DFT results

| Crystal | Space group | Functional | Remark | Energy of mixing from MoIn3 and NbIn3 in the I4/mmm structure [meV/atom] |
|---|---|---|---|---|
| In9MoNb2 | #69 | WC | doubtful: it includes the strain energy of another functional's geometry | 8.728 |